Computed values

At the PBE level, indium sodium sulfide (InNaS) in P4/mmm shows a formation energy of -0.48 eV/atom.
According to PBEsol, Cs2ZnS2 in Ibam (remark: doubtful: it includes the strain energy of another functional's geometry) has a formation energy of -1.10 eV/atom.
According to WC, InAlO3 in R3c (remark: doubtful: it includes the strain energy of another functional's geometry) has a formation energy of -2.31 eV/atom.
At the PBE level, Fe6PtGa intermetallic in P4/mmm shows a formation energy of -0.08 eV/atom.
At the revTPSS level, ZnSiCl6 in P3 (remark: doubtful: it includes the strain energy of another functional's geometry) shows a formation energy of -0.92 eV/atom.
At the PBE level, Ni5Au7AgIn3 intermetallic in Amm2 (remark: doubtful: it includes the strain energy of another functional's geometry) shows a formation energy of 0.05 eV/atom.
According to r2SCAN, osmium aluminum gallium oxide (Os4AlGaO8) in F-43m has a formation energy of -0.86 eV/atom.
According to PET-OMAD-S (machine-learned potential), 15R-ZnS (started as R3m (form 2)) has a formation energy of -0.83 eV/atom. As measured, ZnS (zinc blende, F-43m) has a formation enthalpy of -203 kJ/mol (298 K).
At the PBE level, CdZn3S4 in P3m1 shows a formation energy of -0.77 eV/atom.
At the MS2 level, PtAgCuAl intermetallic in F-43m shows a formation energy of -0.31 eV/atom.
At the r2SCAN level, TaTiMoP3 in P3m1 (remark: doubtful: it includes the strain energy of another functional's geometry) shows a formation energy of -0.94 eV/atom.
According to rev-vdW-DF2, lead zirconium bromide (PbZrBr6) in P312 has a formation energy of -1.48 eV/atom.